Simulation summary

At the r2SCAN level, HfN deposited on BeTe (110) shows an interface energy of 1.18 J/m².
At the r2SCAN level, NiSb on InGaAs2(110) shows an interface energy of 0.829 J/m².
According to r2SCAN, Sm deposited on GaSb (110) has an interface energy of -2.83 J/m².
At the r2SCAN level, V on Ge(110) shows an interface energy of 0.170 J/m².
At the r2SCAN level, In on InAlAs2(110) shows an interface energy of 0.354 J/m².
At the r2SCAN level, Pd deposited on Ga2AsSb (001) shows an interface energy of -2.20 J/m².
According to r2SCAN, Yb3Si5 on GaAs(110) has an interface energy of 0.0833 J/m².
At the r2SCAN level, Ir deposited on CdSe (10-10) shows an interface energy of 1.63 J/m².
At the r2SCAN level, YAs deposited on Si (001) shows an interface energy of 1.23 J/m².
According to r2SCAN, Y3Si5 deposited on BeTe (110) has an interface energy of -0.242 J/m².
According to r2SCAN, Nb on BAs(001) has an interface energy of 0.161 J/m².
At the r2SCAN level, TaC deposited on Ge (111) shows an interface energy of 1.30 J/m².
According to r2SCAN, EuSi2 deposited on ZnTe (110) has an interface energy of -0.0894 J/m².
According to r2SCAN, Nb deposited on SiGe (001) has an interface energy of -0.0594 J/m².
According to r2SCAN, IrSi on CdTe(110) has an interface energy of 1.63 J/m².
At the r2SCAN level, VGe2 deposited on Ge (001) shows an interface energy of 1.07 J/m².